DFT results

amorphous GeSe2, reaction Se-Se + CH3OH → Se-OCH3 + H-Se of one molecule with one Se-Se bond, at one 2.34 Å bond picked as typical, with the attacked Se bonded to 1 Se and 1 Ge, and the leaving Se to 1 Se and 1 Ge at an angle of 98° to the bond
functional: r2SCAN+rVV10
remark: barely checked against measurements; a learned potential made the glass; other bonds change too; probably about 0.2 eV too low, to judge by coupled cluster on molecules
activation barrier ΔE‡ referenced to the molecule's most stable precursor state at the bond: 2.31 eV

clean Ge(001)-(2×1), reaction GeH3SiH3(g) → GeH2SiH3* + H* (dissociative adsorption) at neighbouring atoms of two dimers in one row (bare Ge and bare Ge), 2.56 nm² cell
functional: HSE06-D3(BJ)//r2SCAN+rVV10
remark: r2SCAN+rVV10 missed its lab check on barriers
E$_a$ from the adsorbed state: 0.67 eV
energy of the transition state above the separated reactants: -0.11 eV
reverse barrier: 1.64 eV
ΔE‡_overall, largest rise from any state to a subsequent one: 0.67 eV